Relaxed structures from a DFT study of interstitial O near the interface of orthorhombic Hf0.5Zr0.5O2(100) on amorphous Al2O3

They can include metastable forms and reference structures, such as a clean host or a free molecule. Learned potentials proposed many of the starting structures, and made any amorphous part.

A periodic cell (Al108Hf50O363Zr50, charge -1, net moment 1 μB), relaxed in HSE06:
571
Lattice="11.3553 11.343 0 -11.2586 11.343 0 0 0 24.4208" pbc="T T T"
O -7.695 8.177 0.118
O 3.612 8.177 0.115
O -3.759 8.654 0.098
O 7.533 8.677 0.102
O -6.833 10.78 0.089
O 4.482 10.772 0.088
O 6.251 12.936 0.083
O -5.062 12.955 0.097
O -4.152 15.324 0.067
O 7.156 15.308 0.052
O 1.381 3.396 0.171
O -2.681 6.096 0.188
O 1.43 14.739 0.163
O -6.564 15.844 0.228
O 4.743 15.839 0.212
O -2.631 17.457 0.173
O -1.242 10.075 0.383
O 10.073 10.07 0.392
O -0.176 6.466 0.512
O -9.505 10.995 0.514
O 1.802 10.996 0.51
O -2.314 13.536 0.467
O 9.008 13.525 0.483
O -0.126 17.801 0.508
Zr -4.91 11.133 0.949
Zr 6.408 11.116 0.946
Zr 4.141 6.391 1.058
Zr -9.351 12.987 1.135
Zr 1.954 12.986 1.131
Zr 4.191 17.726 1.052
Zr -2.456 4.246 1.171
Zr -0.218 8.318 1.231
Zr -2.393 15.605 1.156
Zr -0.16 19.65 1.234
Hf 1.068 5.073 1.424
Hf 5.589 14.388 1.449
Hf 1.124 16.412 1.415
Hf -3.764 7.204 1.517
Hf -8.068 9.74 1.462
Hf 3.242 9.738 1.461
Hf -1.406 11.972 1.544
Hf -5.724 14.402 1.469
Hf -3.708 18.566 1.509
Hf 9.913 11.961 1.551
O -7.486 13.184 1.801
O 3.824 13.154 1.782
O -3.167 10.982 1.947
O 8.149 10.965 1.962
O -0.665 4.052 2.072
O 1.53 8.619 2.06
O -0.609 15.391 2.068
O 1.579 19.966 2.072
O -5.402 6.177 2.238
O 5.923 6.194 2.236
O -1.865 7.917 2.424
O -1.815 19.282 2.42
O 0.412 1.152 2.485
O 2.793 5.659 2.525
O -6.233 10.249 2.461
O 5.082 10.228 2.462
O 0.455 12.49 2.482
O 2.841 16.998 2.518
O -3.956 14.775 2.564
O 7.34 14.759 2.555
O -7.455 8.026 2.737
O 3.852 8.018 2.732
O -5.215 12.587 2.707
O 6.105 12.567 2.696
O 1.623 3.416 2.791
O -2.976 5.671 2.82
O -0.788 10.297 2.847
O 1.676 14.757 2.78
O -2.896 17.026 2.794
O -0.721 21.656 2.885
O 0.379 6.406 3.09
O -4.217 8.583 3.072
O 7.092 8.559 3.104
O 2.644 10.948 3.116
O -8.666 10.969 3.112
O 0.424 17.776 3.079
O -1.865 13.137 3.197
O 9.447 13.133 3.199
O -6.385 15.313 3.214
O 4.902 15.286 3.171
Zr -2.528 9.665 3.714
Zr 8.78 9.669 3.722
Zr -6.92 12.003 3.727
Zr 4.402 11.986 3.71
Zr -0.155 2.898 3.779
Zr 2.107 7.44 3.785
Zr -0.107 14.245 3.784
Zr 2.161 18.782 3.789
Zr -4.795 5.142 3.902
Zr -4.674 16.49 3.866
Hf 3.07 4.105 4.124
Hf -1.435 6.377 4.07
Hf -5.976 8.705 4.08
Hf 5.319 8.668 4.102
Hf -10.508 10.905 4.105
Hf 0.774 10.876 4.068
Hf -3.699 13.202 4.077
Hf 7.618 13.198 4.071
Hf 3.112 15.434 4.12
Hf -1.373 17.725 4.078
O 0.872 8.819 4.592
O -3.59 11.14 4.612
O 7.716 11.136 4.643
O -8.071 13.387 4.633
O 3.229 13.354 4.599
O 1.003 20.215 4.649
O -1.278 4.348 4.659
O 5.447 6.639 4.708
O -5.795 6.727 4.698
O -1.239 15.695 4.655
O 0.158 1.294 5.122
O 2.417 5.853 5.131
O -2.093 8.111 5.079
O -6.616 10.426 5.12
O 4.709 10.419 5.121
O 0.203 12.628 5.117
O 2.487 17.177 5.107
O -2.041 19.457 5.084
O -4.326 14.893 5.177
O 7.062 14.893 5.169
O 1.324 3.564 5.415
O -3.2 5.847 5.391
O -7.743 8.152 5.38
O 3.554 8.172 5.385
O -0.958 10.38 5.425
O -5.445 12.662 5.377
O 5.86 12.706 5.38
O 1.379 14.894 5.408
O -3.161 17.188 5.372
O 10.38 10.376 5.458
O 4.636 15.809 5.67
O -0.197 6.568 5.819
O -4.648 8.915 5.786
O 6.633 8.887 5.81
O 1.938 10.95 5.801
O -9.209 11.108 5.828
O -2.406 13.377 5.816
O 8.919 13.384 5.821
O -6.91 15.663 5.84
O -0.122 17.929 5.797
Zr -2.52 4.112 6.4
Zr 4.217 6.402 6.412
Zr -0.284 8.642 6.387
Zr -4.787 10.927 6.393
Zr 6.466 10.947 6.403
Zr 2.017 13.021 6.364
Zr -9.311 13.142 6.41
Zr -2.523 15.437 6.406
Zr 4.31 17.753 6.392
Zr -0.243 19.973 6.408
Hf 0.967 5.162 6.735
Hf -3.523 7.458 6.701
Hf -8.049 9.718 6.748
Hf -1.255 11.97 6.727
Hf 10.014 11.962 6.737
Hf -5.773 14.236 6.745
Hf 5.62 14.326 6.726
Hf 0.996 16.464 6.732
Hf -3.502 18.776 6.712
Hf 3.268 9.761 6.792
O 3.684 12.062 7.15
O 3.609 14.076 7.247
O -0.706 3.989 7.31
O 6.075 6.266 7.25
O -5.197 6.351 7.264
O 1.538 8.537 7.265
O -2.98 10.854 7.311
O 8.271 10.863 7.337
O -7.477 13.074 7.302
O -0.736 15.348 7.303
O 1.584 19.969 7.305
O 2.804 17.001 7.647
O 0.45 1.117 7.729
O 2.742 5.668 7.718
O -1.764 7.984 7.763
O -6.256 10.224 7.79
O 0.557 12.449 7.763
O -3.996 14.763 7.755
O 7.369 14.785 7.757
O -1.731 19.309 7.75
O 5.167 10.115 7.89
O -2.816 5.708 7.983
O 3.915 7.944 7.992
O -7.409 7.973 8.009
O -0.645 10.219 8.028
O -5.116 12.509 8.043
O 6.094 12.585 8.05
O -2.814 17.029 7.988
O -0.635 21.556 8.049
O 1.619 3.39 8.062
O 1.481 14.892 8.164
O 0.433 17.685 8.428
O 0.398 6.293 8.465
O 7.206 8.456 8.491
O -4.118 8.565 8.451
O -8.614 10.839 8.498
O -1.852 13.102 8.473
O 9.455 13.12 8.496
O -6.351 15.326 8.497
O 5.064 15.49 8.492
O 2.691 10.492 8.687
Zr -4.623 5.216 9.017
Zr 2.136 7.414 8.999
Zr -6.865 11.934 9.047
Zr -4.625 16.508 9.007
Zr 2.182 18.71 9.005
Zr -0.192 2.865 9.054
Zr -2.443 9.724 9.07
Zr 8.831 9.712 9.09
Zr 4.428 11.806 9.099
Zr -0.179 14.213 9.091
Hf 3.192 15.288 9.237
Hf -10.48 10.81 9.294
Hf 0.816 10.793 9.339
Hf -1.366 17.749 9.34
Hf 3.104 4.02 9.368
Hf -1.398 6.411 9.364
Hf -5.906 8.591 9.402
Hf 5.404 8.557 9.415
Hf -3.647 13.195 9.416
Hf 7.644 13.208 9.413
O 5.373 6.516 9.835
O -5.869 6.583 9.849
O 3.217 13.247 9.846
O 0.888 8.769 9.936
O 1.01 20.159 9.923
O -1.208 4.374 10.004
O -3.575 11.176 9.985
O 7.705 11.184 9.974
O -8.041 13.321 9.953
O -1.165 15.74 10.019
O 2.453 5.747 10.246
O 2.561 17.042 10.174
O 0.211 1.189 10.302
O 0.236 12.533 10.336
O -4.21 14.941 10.338
O 7.112 14.95 10.338
O -2.008 8.131 10.425
O -1.935 19.461 10.417
O -6.554 10.341 10.509
O -3.183 17.237 10.547
O -3.2 5.893 10.561
O 4.765 10.313 10.566
O -0.985 10.431 10.641
O 10.314 10.434 10.638
O 1.322 3.479 10.723
O -7.771 8.053 10.665
O 3.534 8.063 10.672
O -5.503 12.697 10.721
O 5.792 12.691 10.741
O 1.392 14.804 10.759
O -4.528 8.902 11.023
O 6.821 8.913 11.011
O -0.198 6.61 11.208
O -9.183 10.923 11.196
O 2.106 10.923 11.242
O -2.341 13.385 11.154
O 8.947 13.364 11.168
O -6.892 15.584 11.241
O 4.439 15.554 11.204
O -0.098 17.967 11.155
Zr -9.372 12.897 11.526
Zr 1.929 12.914 11.531
Zr 4.1 6.28 11.643
Zr 4.165 17.595 11.603
Zr -0.181 20.098 11.642
Zr -2.665 4.159 11.656
Zr -0.253 8.749 11.667
Zr -4.782 10.862 11.702
Zr 6.538 10.87 11.721
Zr -2.63 15.513 11.654
Hf 0.804 5.055 11.886
Hf 0.859 16.391 11.87
Hf -3.434 7.418 11.968
Hf -3.372 18.765 11.961
Hf -7.908 9.53 12.114
Hf 3.393 9.534 12.135
Hf -1.232 11.965 12.172
Hf 10.071 11.958 12.172
Hf -5.936 14.073 12.225
Hf 5.385 14.084 12.229
O 5.904 6.865 12.336
O -5.399 6.822 12.351
O -0.844 4.121 12.663
O 2.349 5.933 12.74
O -2.861 10.69 12.712
O 8.453 10.687 12.719
O -0.797 15.48 12.657
O 2.41 17.274 12.703
O 1.503 8.538 12.806
O -7.845 13.324 12.773
O 3.471 13.324 12.755
O 1.561 19.879 12.79
O 0.397 1.646 12.928
O 0.447 12.987 12.942
O -4.161 14.726 12.959
O 7.163 14.725 12.968
O -2.983 5.709 13.107
O -1.635 8.088 13.143
O -0.193 10.357 13.125
O -2.942 17.053 13.099
O -1.571 19.428 13.124
O -0.132 21.696 13.112
O -6.101 9.796 13.192
O 5.215 9.782 13.211
O -5.155 12.255 13.214
O 6.163 12.25 13.23
O -7.486 7.703 13.43
O 3.814 7.705 13.444
O -3.922 8.261 13.834
O 7.402 8.253 13.839
O -1.867 1.971 13.914
O 1.369 3.878 13.924
Al -5.68 7.794 13.892
Al 5.634 7.818 13.89
O -8.433 10.438 13.901
O 2.877 10.435 13.921
O -1.826 13.329 13.897
Al -0.286 14.335 13.942
O 1.422 15.221 13.917
Al -0.332 2.981 13.95
Al 2.167 18.504 14.034
Al 2.106 7.165 14.058
Al -2.631 9.511 14.079
Al 8.686 9.507 14.082
O -6.852 15.146 14.15
O 4.461 15.145 14.137
Al 2.887 2.903 14.199
Al 1.202 9.916 14.201
Al 2.94 14.245 14.186
Al 1.255 21.254 14.193
Al -3.339 14.073 14.355
Al 7.977 14.065 14.364
O 0.309 6.379 14.487
O 0.367 17.72 14.465
Al -3.62 5.736 14.749
Al -3.576 17.092 14.744
Al -1.074 18.699 14.733
O -5.371 6.078 14.803
O 5.931 6.084 14.789
Al -1.133 7.359 14.75
Al -4.855 11.667 14.839
Al 6.456 11.665 14.854
Al -7.086 9.943 15.002
Al 4.224 9.941 15.02
Al 4.474 5.182 15.205
Al 4.524 16.519 15.201
O 1.583 8.429 15.302
O -3.523 10.549 15.269
O 7.789 10.545 15.272
O 2.809 17.161 15.348
O 1.639 19.765 15.287
O -3.206 4.136 15.42
Al 0.964 4.968 15.41
O 2.756 5.822 15.365
O -1.273 9.055 15.413
O -3.163 15.487 15.408
Al 1.019 16.314 15.399
O -1.217 20.393 15.4
O -6.032 8.519 15.494
O 5.28 8.518 15.503
O -4.247 13.147 15.489
O 7.06 13.148 15.502
O 2.407 13.434 15.549
O -0.499 3.869 15.595
O -10.527 10.969 15.64
O 0.781 10.973 15.647
O -8.918 13.438 15.559
O -0.45 15.221 15.586
O -2.39 6.603 15.742
O -2.33 17.944 15.733
O -6.236 11.315 15.807
O 5.074 11.313 15.82
O -8.061 9.93 16.526
O 3.249 9.927 16.541
Al -9.6 12.236 16.513
Al 1.717 12.241 16.51
Al -0.285 9.96 16.594
Al -1.888 15.338 16.648
Al -0.237 21.3 16.588
Al -1.934 3.985 16.663
Al 2.263 19.979 16.945
O 4.446 4.903 16.959
Al -5.183 8.148 17
Al 6.127 8.146 17.007
Al 2.211 8.638 16.959
Al -3.088 10.302 16.962
Al 8.218 10.3 16.966
O 4.492 16.239 16.955
O 1.165 5.23 17.231
Al -3.923 13.331 17.183
Al 7.383 13.332 17.196
O 1.216 16.577 17.222
O -2.223 2.325 17.286
O -3.448 8.63 17.336
O 7.863 8.626 17.335
O -2.172 13.674 17.265
O -4.658 6.462 17.438
O -1.485 10.905 17.447
O 9.822 10.896 17.445
O -4.604 17.801 17.431
Al 2.919 5.662 17.484
Al -6.964 10.997 17.492
Al 4.346 10.995 17.502
Al 2.969 17.005 17.481
Al -2.75 6.878 17.678
Al -2.697 18.22 17.671
O 0.471 1.377 17.758
O 3.086 7.381 17.784
O 0.718 9.166 17.82
O -3.944 11.641 17.76
O 7.359 11.637 17.762
O 0.528 12.73 17.75
O 3.136 18.723 17.776
O 0.768 20.504 17.811
O -5.96 9.417 17.932
O 5.354 9.416 17.941
O -8.472 11.968 17.858
O 2.84 11.972 17.859
O -4.806 14.573 17.87
O 6.497 14.571 17.89
Al -5.317 16.202 17.912
Al 5.986 16.204 17.913
O -2.315 5.078 17.993
O -2.267 16.421 17.986
Al 10.161 12.536 18.211
Al -1.139 12.551 18.188
O -0.979 7.15 18.267
O -0.929 18.491 18.265
Al 0.21 5.85 18.602
Al 0.261 17.192 18.596
O 5.11 11.648 19.005
O -6.198 11.652 18.996
Al -9.617 12.421 19.178
Al 1.689 12.419 19.176
O 3.102 5.34 19.307
Al 0.042 8.334 19.315
O 3.15 16.682 19.302
Al 0.092 19.677 19.309
O 1.209 6.994 19.495
Al -4.374 11.449 19.47
Al 6.936 11.448 19.472
O 1.259 18.336 19.492
Al -6.315 9.212 19.615
Al 4.997 9.211 19.623
O -3.326 6.804 19.728
O -5.397 16.277 19.678
O 5.905 16.282 19.679
O -3.278 18.145 19.726
O -1.122 2.099 19.775
O 1.667 2.834 19.756
O -0.461 4.725 19.779
Al 3.051 7.238 19.769
O -8.09 9.195 19.842
O 3.22 9.195 19.848
O -1.081 13.435 19.763
O 1.713 14.175 19.752
O -0.413 16.064 19.77
Al 3.1 18.583 19.765
O -6.32 7.474 19.872
O 4.99 7.472 19.874
Al -2.27 5.136 19.964
O -10.782 11.181 19.988
O 0.523 11.181 19.985
O 8.807 11.507 20.038
Al -2.222 16.477 19.957
O -1.476 8.899 20.146
O -2.518 11.5 20.058
O -1.427 20.242 20.142
Al 3.088 15.22 20.249
O -3.191 3.695 20.315
Al 3.04 3.878 20.255
Al -5.001 6.459 20.349
Al 6.307 6.455 20.35
O -6.819 14.18 20.348
O 4.487 14.176 20.338
O -3.142 15.037 20.315
Al 0.071 3.19 20.415
O -4.915 10.022 20.363
O 6.402 10.021 20.367
Al -6.818 12.422 20.444
Al 4.483 12.42 20.448
O -4.469 12.978 20.36
O 6.847 12.974 20.364
Al 0.114 14.527 20.405
O -8.498 11.879 20.508
O 2.805 11.878 20.509
Al -4.99 14.724 20.497
Al 6.317 14.722 20.48
Al -2.678 13.306 20.638
Al 8.636 13.311 20.64
Al -1.073 10.592 20.667
Al 10.241 10.588 20.669
Al -9.254 10.235 20.75
Al 2.051 10.233 20.752
O 0.823 8.934 20.979
O 0.871 20.279 20.976
Al -2.352 19.037 21.149
Al -2.402 7.696 21.155
O -1.991 5.989 21.574
O -1.938 17.332 21.566
O 3.034 7.168 21.812
O 3.083 18.514 21.811
O 2.494 4.295 21.943
O 2.544 15.637 21.936
O -3.571 8.716 22.033
O 7.74 8.707 22.037
O -6.269 11.641 21.968
O 5.037 11.642 21.97
O 0.198 2.758 22.126
O -4.889 6.26 22.086
Al -4.998 10.297 22.116
Al 6.307 10.302 22.118
O 0.245 14.1 22.117
O -4.843 17.601 22.086
O -5.018 14.871 22.303
O 6.281 14.869 22.289
Al 0.261 8.114 22.418
O -8.527 10.091 22.419
O 2.78 10.091 22.42
O -1.021 10.562 22.417
O 10.286 10.558 22.42
O -2.529 13.408 22.402
O 8.779 13.406 22.406
O 0.512 17.701 22.445
Al 0.314 19.458 22.416
O 0.461 6.357 22.451
O -6.013 8.888 22.566
O 5.293 8.89 22.559
Al 2.169 17.246 22.648
Al 2.119 5.904 22.656
Al -7.716 8.55 22.811
Al 3.591 8.55 22.808
Al 1.772 2.981 22.922
O -1.451 7.983 22.899
Al 1.821 14.322 22.914
O -1.397 19.326 22.898
Al -4.712 7.782 23.121
Al 6.592 7.782 23.116
Al -7.632 11.484 23.105
Al 3.675 11.481 23.111
Al -1.254 5.995 23.307
Al -1.203 17.345 23.297
Al -1.136 2.473 23.43
Al -2.475 9.575 23.416
Al 8.838 9.577 23.412
O -3.899 10.86 23.407
O 7.419 10.863 23.397
O -8.544 12.943 23.387
O 2.762 12.942 23.382
Al -1.086 13.818 23.418
Al 7.344 13.844 23.402
Al -3.947 13.852 23.425
Al -5.207 16.333 23.419
Al 6.101 16.328 23.41
O -1.28 4.223 23.79
O 0.797 8.942 23.839
Al 0.226 10.678 23.826
O -1.231 15.571 23.78
O 0.852 20.28 23.84
Al 0.281 22.018 23.831
O -0.184 1.093 24.236
O -0.141 12.442 24.235
O -5.386 6.686 24.342
O 5.919 6.692 24.341
O 2.419 5.832 24.381
O 2.467 17.173 24.374
